Within DFT (PBEsol), a neutral selenium monovacancy (VSe) (next to 1 In and 2 Sb) in a sheet of InSbSe3 (periodic cell with 20 atoms) is found to have an E_vac − E_CBM of 4.81 eV. a MoRuV(110) slab in P4/nmm, #129 (8.5 Å thick layer) was studied in DFT (PBEsol), where its surface formation energy equals 2.80 J/m2.